At the DFT-HSE06 level, a sheet of Bi4Sb2S2Te7 shows a calculated largest energy gap near the Fermi level of 1.185 eV and a calculated energy of the lowest unoccupied state relative to the highest occupied state of 1.185 eV.